Calculated properties

Q: What does DFT (r2SCAN) give for an O atom (bonded to 2 In and 1 Ga at 1.83 to 2.30 Å) in amorphous InGaZnO4 cooled from the melt at 270 K/ps (quenched sample no. 4, free of defects) (remark: such values missed their lab check; a learned potential made the glass)?
A: The NQCC C_Q for ¹⁷O is 5.37 MHz and the asymmetry η_Q of the quadrupole coupling tensor is 0.61.